ZrSiS in P4/nmm, tetragonal
functional: TPSS
remark: doubtful: it includes the strain energy of another functional's geometry
energy of formation: -1.31 eV per atom

(110) MgAgAs-type SnAuSc surface, 9.1 Å thick film
functional: PBEsol
mean distance to the nearest neighbour: 2.730 Å
distance between the film's outermost nuclei: 7.265 Å
shortest distance between two atoms: 2.653 Å

CoMnSi in Pnma, orthorhombic
functional: LDA
density of states within about 0.4 eV of the Fermi level: 0.930 states/eV per atom
spin polarisation near the Fermi level: -1.68 %
largest spin moment on one atom: 2.112 μB
experimental value: ordered moment 3 μB (TiNiSi type, for Mn, approximate)

SnHfO4 in Cmmm, neutral O vacancy (next to 2 Hf and 1 Sn), 24-atom cell
functional: PBEsol
calculated widest gap near the Fermi level: 2.132 eV
calculated gap between filled and empty levels: 2.132 eV

SiC3 in P-4m2, tetragonal
functional: PBEsol
remark: doubtful: the cell and its end members may not have kept one structure
energy of mixing from Si and C in the Fd-3m structure: 407.3 meV/atom

(11-20) Ni4Co2Fe surface in R-3m, rhombohedral, 3.7 Å thick film
functional: MACE-MPA-0 (machine-learned potential)
surface energy: 2.36 J/m²

ordered Cs0.5K0.5Br in R-3m, rhombohedral
functional: PET-MAD-S 1.6+D3(BJ) (machine-learned potential)
remark: without LO-TO splitting
top optical phonon: 127 cm⁻¹

Pd3PtGe4 in Pm, monoclinic
functional: r2SCAN
density of states within about 0.4 eV of the Fermi level: 0.281 states/eV per atom

Hf2ZrTi2N5 in I4/mmm, (110) surface, 4.4 Å film
functional: PW91
density of states within about 0.2 eV of the Fermi level: 0.485 states/eV per atom

SnSiGe2O8 in P2/m
functional: rigid-ion Morse (force field)
shear modulus (Hill average): 133.9 GPa
Young's modulus (Hill average): 344.9 GPa
highest zone-centre vibration of the computed cell: 956.8 cm⁻¹
energy of mixing from SnSi3O8 and SnGe3O8 in the P2/m structure: 6.584 meV/atom

MnPtSb in F-43m, (110) surface, 6.6 Å film
functional: PBE
surface energy: 1.00 J/m²

NiCoTiSi6 in P3m1, trigonal
functional: AM05
density of states within about 0.4 eV of the Fermi level: 0.284 states/eV per atom

rock-salt SnSe in Fm-3m, cubic, Ag_Sn defect, site fraction 1/16
functional: PBE
substitution energy: 0.69 eV

(010) NiCo5Ru surface in Cm, monoclinic, 5.1 Å thick film
functional: PBE
surface energy: 2.42 J/m²

(001) SnOS surface in P213, cubic, 8.6 Å thick film
functional: HSE06@PBE
calculated band gap: 1.59 eV

CuI in P3m1, trigonal, sheet, number of layers: 2
functional: LDA
ionization potential: 4.78 eV
experimental value: CuI (F-43m): ionisation energy 6 eV (photoemission threshold)